Simulation summary

r²SCAN+rVV10 gives an O atom (in a molecule with no bond to the surface; bonded to H and C; donating an H bond to O) of intact adsorbed tBuCOOH on amorphous SiO2 with 4.1 OH per nm² (coverage 0.69 per nm²) (remark: one small patch, and a learned potential made the glass; the surface is metastable, as it has a lower form) a bond length O-H of 0.98 Å, a bond length O-C of 1.32 Å, a hydrogen-bond length from H to its acceptor (donated to O) of 1.83 Å and a height above the adsorbate-free surface's top heavy atom of -0.5 Å. r²SCAN+rVV10 gives a surface O atom (bonded to H and 2 Al; donating an H bond to O; 2.5 Å below the adsorbate-free surface's top heavy atom) beside intact adsorbed Hf(OMe)4 on amorphous Al2O3 with 7.2 OH per nm² (coverage 0.90 per nm²) (remark: one small patch, and a learned potential made the glass; the surface is metastable, as it has a lower form; partly dissociated, with a bond stretched by over 18%; a bond of the surface opens) a bond length O-H of 1.00 Å, a shortest bond length O-Al of 1.78 Å, a longest bond length O-Al of 1.82 Å and a hydrogen-bond length from H to its acceptor (donated to O) of 1.70 Å.